Task: estimate the DFT (PBE) result for the (11-20) surface plane of rhombohedral BiNaSSe in R3m, no. 160 (8.2-Å-thick slab).
Answer: electron affinity 3.1 eV